compound; symmetry; system; theory; remark; result; expt.
Ta2NiSe5; -; sheet; PBE; -; "lattice constant a 3.499 Å; b-axis lattice constant 15.75 Å; mean nearest-neighbour distance 2.481 Å; height difference Δz between the highest and lowest atoms 4.408 Å; Ni–neighbour distance averaged over the 4 closest atoms 2.366 Å"; -
tungsten molybdenum silicide W₂MoSi₆; -; (001) thin film, about 10 Å thick ({100} on the underlying tetragonal axes), with Ta for the outermost W; r2SCAN; -; electron work function 4.95 eV; -
calcium hafnium tin carbide Ca₃Hf₃Sn₂C₂; P4̄m2, tetragonal; -; PET-OMAD-S (machine-learned potential); -; E_f -0.40 eV atom⁻¹; -
strontium calcium fluoride SrCa₂F₆; P3̄m1, trigonal; (101̄0) surface, 13.6 Å film; r2SCAN; -; calculated direct band gap 6.529 eV; -
Cu7AgCd4; Amm2; -; PET-OMat-S (machine-learned potential); doubtful: the cell and its end members may not have kept one structure; energy of mixing ΔE_mix (reference states: Cu₂Cd and Ag₂Cd, both in space group P63/mmc) 16.13 meV per atom; -
platinum nickel palladium silicide Pt₄NiPd₃Si₈; Pm, monoclinic; -; PBEsol; -; "mass per unit volume 9.968 g/cm^3; mean nearest-neighbour distance 2.398 Å; lattice constant a 5.522 Å; b-axis lattice constant 3.505 Å; unit cell dimension c 11.90 Å; conventional-cell β 90.06 deg"; -
tantalum ruthenium nitride TaRuN; P4/nmm, tetragonal; neutral tantalum vacancy defect, 24-atom cell; PBE; -; "average outward displacement of the defect's nearest neighbors 0.073 Å; maximum host-atom displacement Δr_max 0.244 Å"; -
KInTe2; I4/mcm; (101) surface, 8.5 Å film; HSE06@PBE; -; calculated direct band gap 2.188 eV; -
MoSeTe; R3m; sheet, 4 layers; LDA; -; energy of cleavage 0.32 J m-2; -
Al2SeS; P-3m1; sheet, 3 layers; HSE06@PBE; doubtful; CBM depth below vacuum 3.88 eV; -
Ga₂PSb; -; (112̄0) thin film, about 8 Å thick; LDA; -; IP 5.18 eV; -
Au₄AsP₅; Cm, monoclinic; -; SCAN; -; calculated band-gap energy 0.00 eV; -
NaInSi2O6; C2/c; -; PBE; -; E_f -2.39 eV atom⁻¹; -
Zn₂SSe; R3m, rhombohedral; chlorine replacing sulfur (site 2 of 2), 1 in 8; r2SCAN; -; "lattice constant a 3.946 Å; unit cell dimension c 38.43 Å; ⟨dNN⟩ (dopant site, 4-fold coordination) 2.573 Å; ΔV_atom/V_atom 2.322 %"; -
copper manganese arsenide CuMnAs; P4/nmm, tetragonal; (100) surface, 8.9 Å film; PBEsol; not the ground state; γ_surf 1.14 J m-2; -
corundum-type Ga₂O₃(0001) surface; -; 6.7 Å film; HSE06@PBE; -; CBM depth below vacuum 3.47 eV; Ga2O3 (C2/m): electron affinity = 4 eV